Simulation summary

a-Al₂O₃ with an OH site density of 7.2 sites/nm², tetrakis(dimethylamido)molybdenum adsorbed on a full inhibitor layer of (dimethylamino)trimethylsilane (bound by SiMe3(NMe2) + H* → SiC3H9* + C2H7N; 2.7 per nm²), less one molecule per cell,, 1.11 nm² cell | optB88-vdW//r2SCAN+rVV10 (remark: not checked against measurements; one patch of a glass that a learned potential made; the slab has a lower form) | molecular ΔE_ads (negative for binding) -1.18 eV
monoclinic HfO2 (space group P21/c), Zr on Hf's site next to interstitial N, charge -1, at a 3-fold site of O, C1 symmetry, local vibrational mode: the only one, mainly a stretch of O-N | HSE06 at r2SCAN's lattice (remark: its lab check passed, but had no case like this) | harm. freq. 931 cm⁻¹
the gas-phase dissociation CH2CN⁺ → CHCN⁺ + H, parent molecule: cyanomethyl radical | ωB97M-V//ωB97X-D3(BJ) (remark: not checked against measurements) | energy of dissociation at 0 K 4.80 eV
Nb–Cs pair (neutral atoms, isolated), lowest electronic state found, relative to the separate atoms | scalar-relativistic Hartree-Fock (remark: not checked against measurements) | V(r = 0.8 Å) 659.7 eV | V(r = 0.9 Å) 428.4 eV | V(r = 1 Å) 288.1 eV | V(r = 1.1 Å) 197.0 eV | V(r = 1.2 Å) 136.1 eV | V(r = 1.3 Å) 94.57 eV